DFT results

- loss of one H atom from adsorbed CH3NH to the Al/Ru-terminated RuAl(110) surface, leaving CH2NH* and H*: rev-vdW-DF2 C-H separation at the saddle point for the dissociating bond 1.54 Å, rigid-slab imaginary frequency at the first-order saddle point, given as a positive number 842 1/cm, Bader charge on the adsorbate in the transition state (net) -0.78 e, zero-point energy correction to the forward activation energy -0.16 eV